Q: What does r²SCAN give for CrRh8 (I4/mmm)?
A: The states at the Fermi level per eV per atom of its element (Cr 3d) is 0.87 and the states at the Fermi level per eV per atom of its element (Rh 4d) is 1.08.

Q: What does r2SCAN+rVV10 give for Au2SnBi (Pmmn)?
A: The states at the Fermi level per eV per atom of its element (Au 5d) is 0.093, the states at the Fermi level per eV per atom of its element (Sn 5s) is 0.081, the states at the Fermi level per eV per atom of its element (Sn 5p) is 0.46, the states at the Fermi level per eV per atom of its element (Bi 6s) is 0.023 and the states at the Fermi level per eV per atom of its element (Bi 6p) is 0.53.

Q: What does r²SCAN give for Hf2ZrFeIr2Al3 (Cm)?
A: The states at the Fermi level per eV per atom of its element (Hf 5d) is 0.50, the states at the Fermi level per eV per atom of its element (Zr 4d) is 0.53, the states at the Fermi level per eV per atom of its element (Fe 3d) is 0.96, the states at the Fermi level per eV per atom of its element (Ir 5d) is 0.30 and the states at the Fermi level per eV per atom of its element (Al 3p) is 0.27.

Q: What does r²SCAN give for monoclinic CoSn (C2/m)?
A: The states at the Fermi level per eV per atom of its element (Co 3d) is 0.63, the states at the Fermi level per eV per atom of its element (Sn 5s) is 0.024 and the states at the Fermi level per eV per atom of its element (Sn 5p) is 0.18.

Task: estimate the r²SCAN result for rhombohedral AgInSe₂ (silver indium selenide) (R3̄m).
Answer: states at the Fermi level per eV per atom of its element (Ag 4d) 0.098, states at the Fermi level per eV per atom of its element (In 5s) 0.032, states at the Fermi level per eV per atom of its element (In 5p) 0.005 and states at the Fermi level per eV per atom of its element (Se 4p) 0.20

Q: What does r²SCAN give for rhombohedral V₇Zn (R3̄m)?
A: The states at the Fermi level per eV per atom of its element (V 3d) is 0.93 and the states at the Fermi level per eV per atom of its element (Zn 3d) is 0.027.

Q: What does r²SCAN give for monoclinic ZrTi₂Ni₄As₄ (Pm)?
A: The states at the Fermi level per eV per atom of its element (Zr 4d) is 0.26, the states at the Fermi level per eV per atom of its element (Ti 3d) is 0.47, the states at the Fermi level per eV per atom of its element (Ni 3d) is 0.19, the states at the Fermi level per eV per atom of its element (As 4s) is 0.006 and the states at the Fermi level per eV per atom of its element (As 4p) is 0.069.

Task: estimate the r²SCAN result for Fe2Ni5Rh4 (C2/m).
Answer: states at the Fermi level per eV per atom of its element (Fe 3d) 0.52, states at the Fermi level per eV per atom of its element (Ni 3d) 0.79 and states at the Fermi level per eV per atom of its element (Rh 4d) 0.82

Q: What does r²SCAN give for tetragonal Pd₇AsP₂ (I4/mmm)?
A: The states at the Fermi level per eV per atom of its element (Pd 4d) is 0.39, the states at the Fermi level per eV per atom of its element (As 4s) is 0.11, the states at the Fermi level per eV per atom of its element (As 4p) is 0.55 and the states at the Fermi level per eV per atom of its element (P 3p) is 0.49.

Task: estimate the r2SCAN+rVV10 result for trigonal Nb₃S₄ (P3̄m1).
Answer: states at the Fermi level per eV per atom of its element (Nb 4d) 0.57 and states at the Fermi level per eV per atom of its element (S 3p) 0.066

Q: What does r²SCAN give for tetragonal Hf₂MoZn (P4/mmm)?
A: The states at the Fermi level per eV per atom of its element (Hf 5d) is 0.86, the states at the Fermi level per eV per atom of its element (Mo 4d) is 0.94 and the states at the Fermi level per eV per atom of its element (Zn 3d) is 0.028.

Task: estimate the r²SCAN result for Ti6ZnSn (P-6m2).
Answer: states at the Fermi level per eV per atom of its element (Ti 3d) 0.51, states at the Fermi level per eV per atom of its element (Zn 3d) 0.013, states at the Fermi level per eV per atom of its element (Sn 5s) 0.004 and states at the Fermi level per eV per atom of its element (Sn 5p) 0.057

Task: estimate the r²SCAN result for SrCuGaAl (R3m).
Answer: states at the Fermi level per eV per atom of its element (Sr 4d) 0.50, states at the Fermi level per eV per atom of its element (Cu 3d) 0.074, states at the Fermi level per eV per atom of its element (Ga 4s) 0.030, states at the Fermi level per eV per atom of its element (Ga 4p) 0.40 and states at the Fermi level per eV per atom of its element (Al 3p) 0.37

Q: What does r2SCAN+rVV10 give for orthorhombic Ba₂MgPd₂Al (Ibam)?
A: The states at the Fermi level per eV per atom of its element (Ba 5d) is 0.93, the states at the Fermi level per eV per atom of its element (Pd 4d) is 0.19 and the states at the Fermi level per eV per atom of its element (Al 3p) is 0.79.

Task: estimate the r2SCAN+rVV10 result for SnSb7 (Pm).
Answer: states at the Fermi level per eV per atom of its element (Sn 5s) 0.11, states at the Fermi level per eV per atom of its element (Sn 5p) 0.28, states at the Fermi level per eV per atom of its element (Sb 5s) 0.031 and states at the Fermi level per eV per atom of its element (Sb 5p) 0.20

Q: What does r²SCAN give for triclinic BaAg₂Zn₂ (P1̄)?
A: The states at the Fermi level per eV per atom of its element (Ba 5d) is 0.91, the states at the Fermi level per eV per atom of its element (Ag 4d) is 0.034 and the states at the Fermi level per eV per atom of its element (Zn 3d) is 0.006.

Task: estimate the r²SCAN result for rhombohedral Ca₃SbO₆ (R3̄).
Answer: states at the Fermi level per eV per atom of its element (Ca 3d) 0.077, states at the Fermi level per eV per atom of its element (Sb 5s) 0.001, states at the Fermi level per eV per atom of its element (Sb 5p) 0.004 and states at the Fermi level per eV per atom of its element (O 2p) 1.08

Task: estimate the r²SCAN result for CaY5N6 (C2/m).
Answer: states at the Fermi level per eV per atom of its element (Ca 3d) 0.13, states at the Fermi level per eV per atom of its element (Y 4d) 0.093 and states at the Fermi level per eV per atom of its element (N 2p) 0.90

Task: estimate the r²SCAN result for Ba7Ca2 (P-62m).
Answer: states at the Fermi level per eV per atom of its element (Ba 5d) 0.79 and states at the Fermi level per eV per atom of its element (Ca 3d) 0.49

Task: estimate the r²SCAN result for orthorhombic Ta₃Rh₄In (Pmma).
Answer: states at the Fermi level per eV per atom of its element (Ta 5d) 0.92, states at the Fermi level per eV per atom of its element (Rh 4d) 0.39, states at the Fermi level per eV per atom of its element (In 5s) 0.015 and states at the Fermi level per eV per atom of its element (In 5p) 0.20

Task: estimate the r²SCAN result for Y3Rh2Sn3 (P-62m).
Answer: states at the Fermi level per eV per atom of its element (Y 4d) 0.53, states at the Fermi level per eV per atom of its element (Rh 4d) 0.41, states at the Fermi level per eV per atom of its element (Sn 5s) 0.049 and states at the Fermi level per eV per atom of its element (Sn 5p) 0.44

Task: estimate the r²SCAN result for tetragonal Y₂MgRh₄Ge₃ (P4̄m2).
Answer: states at the Fermi level per eV per atom of its element (Y 4d) 0.79, states at the Fermi level per eV per atom of its element (Rh 4d) 0.45, states at the Fermi level per eV per atom of its element (Ge 4s) 0.056 and states at the Fermi level per eV per atom of its element (Ge 4p) 0.46

Q: What does r²SCAN give for orthorhombic Ni₈AlAs₂ (Immm)?
A: The states at the Fermi level per eV per atom of its element (Ni 3d) is 0.50, the states at the Fermi level per eV per atom of its element (Al 3p) is 0.21, the states at the Fermi level per eV per atom of its element (As 4s) is 0.039 and the states at the Fermi level per eV per atom of its element (As 4p) is 0.27.

Task: estimate the r²SCAN result for monoclinic Mg₃In₄Bi (C2/m).
Answer: states at the Fermi level per eV per atom of its element (In 5s) 0.15, states at the Fermi level per eV per atom of its element (In 5p) 0.40, states at the Fermi level per eV per atom of its element (Bi 6s) 0.030 and states at the Fermi level per eV per atom of its element (Bi 6p) 0.50